Calculated properties

* HfZrMo, (100) film, about 8 Å thick, with Nb for the outermost Zr: DFT-r2SCAN work function 3.47 eV
* (0001) Sc$_{4}$Pd$_{2}$Ag surface (space group R$\bar{3}$m), 7.4 Å thick film: DFT-PBEsol work function 2.79 eV
* (100) Ba$_{2}$Sc$_{2}$Sb$_{2}$P surface (space group I4/mmm), 4.9 Å thick film: DFT-r2SCAN work function 2.16 eV
* (001) PtPd$_{4}$Cu$_{4}$ surface (space group I4/mmm), 7.4 Å thick film: r2SCAN+rVV10 work function 5.01 eV
* (11$\bar{2}$0) CuCrS$_{2}$ surface (space group R3m), 6.9 Å thick film: DFT-PBEsol work function 4.86 eV
* (001) CaIn$_{2}$Ir$_{4}$Sn$_{4}$ surface (space group I$\bar{4}$2m), 4.8 Å thick film: DFT-r2SCAN work function 4.63 eV
* Zr$_{3}$Pt$_{3}$ZnAl$_{2}$, (010) slab, thickness ≈ 12 Å, indexed as {10-10} in the underlying hexagonal cell, Pd substituted for the outermost Pt: SCAN+rVV10 work function 3.95 eV
* (101) Pt$_{2}$Ni$_{3}$ surface (space group I4/mmm), 5.3 Å thick film: DFT-PBEsol work function 5.17 eV
* (100) PdNi$_{4}$Cu$_{4}$ surface (space group I4/mmm), 7.6 Å thick film: MS-B86bl work function 4.27 eV
* Mg6In2Ga (space group P-62m), (10-10) surface, 13.9 Å film: DFT-HSE06 work function 3.93 eV
* (100) Au$_{3}$SnSb$_{2}$ surface (space group I4/mmm), 8.0 Å thick film: vdW-DF2 work function 4.87 eV
* (100) Nb$_{8}$Ni surface (space group I4/mmm), 14.3 Å thick film: BEEF-vdW work function 3.86 eV